Calculated properties

HSE06 hybrid DFT gives tetragonal Ba5 Bi2 O2 (space group #123) (remark: doubtful: it includes the strain energy of another functional's geometry) a formation energy of -1.80 eV per atom.

EAM (force field) gives cubic Al1 Pt7 (space group #225) a bulk modulus of 264 GPa.

PET-OMat-S (machine-learned potential) predicts that CoRh3Cu4Al8 (space group Imm2) (+1.5% biaxial strain in the (001) plane) has a volume of 13.6 Å³ per atom.

optB86b-vdW gives rhombohedral Ba1 Ga1 Li2 (space group #166) a formation energy of -0.19 eV per atom.

r2SCAN+D4+SOC gives orthorhombic Cl2 F3 I1 Si1 (space group #64) (under 0.5 GPa pressure) a hole mass (harmonic mean over directions) of 1.325 m_e.

PET-OMAD-S (machine-learned potential) gives AgCuHgGeTe4 (space group I-4) a shear modulus (Hill average) of 14.97 GPa, a Young's modulus (Hill average) of 40.65 GPa, an elastic constant C11 of 61.86 GPa, an elastic constant C12 of 42.02 GPa, an elastic constant C13 of 41.74 GPa and an elastic constant C33 of 55.51 GPa.

HSE12 gives CaIrAl4Si2 (space group P4/mmm) a computed band gap of 0.00 eV.

r2SCAN meta-GGA gives zinc blende CoN (+2% biaxial strain in (110), no Poisson relaxation) a computed band gap of 0.00 eV.

HSE06 hybrid DFT predicts that orthorhombic Ag1 F5 Mg2 (space group #63) (+2% biaxial strain in (001), no Poisson relaxation) has a computed smallest direct gap of 4.359 eV, an energy relative to the unstrained cell of 5.219 meV/atom and a mean in-plane stress, positive in tension of 3.143 GPa.

PET-OMat-S (machine-learned potential) gives monoclinic Nb1 O4 V1 (space group #11) a shear modulus (Hill average) of 23.46 GPa, a Young's modulus (Hill average) of 64.98 GPa, a Poisson's ratio (Hill average) of 0.385, a longitudinal speed of sound in a polycrystal of 6.455 km/s, a transverse speed of sound in a polycrystal of 2.790 km/s and an elastic Debye temperature of 351.1 K.

DFT (PBEsol) gives rhombohedral Fe2 Mn2 Ni3 (space group #160) a density of states within about 0.2 eV of the Fermi level of 1.429 states/eV per atom, a spin polarisation near the Fermi level of -4.99 % and a largest spin moment on one atom of 2.026 μB.

HSE06 hybrid DFT gives tetragonal Ba1 O6 Sr1 Ta1 Zr1 (space group #129) (applied [001]–[110] shear of +0.75%) a computed band gap of 0.00 eV.

HSE06 hybrid DFT gives MgSn3N4 (space group Pm-3m) a computed band gap of 0.00 eV.

HSE06 hybrid DFT predicts that rhombohedral Al4 Pt2 Ru1 (space group #160) (lattice parameters set to Ni2RuAl4 values) has a computed band gap of 0.00 eV.

PBE0 gives monoclinic Ba1 Br2 O6 (space group #15) a computed band gap of 6.95 eV.

rev-vdW-DF2 gives LaH2I (space group R-3m) a volume of 20.5 Å³ per atom.